First-principles data

Mo4Ti2Si5 (space group Ibam, #72) / r2SCAN / degree of elongation of the equilibrium particle shape 1.06 / flatness of the Wulff construction 1.069 / relative area of the most exposed facet family in the Wulff construction 20 % / Wulff-averaged surface energy 2.25 J/m² / formation energy ΔEf for a 5 nm crystallite -0.322 eV atom⁻¹ / sphericity of the Wulff shape 0.97